First-principles data

Formula & Symmetry & Method & Remark & Highest phonon wavenumber at q = 0 (without LO–TO splitting) [cm⁻¹] \\
\hline
hexagonal YAgAl & P-6m2 & PET-OMat-S (machine-learned potential) & without LO-TO splitting & 268 \\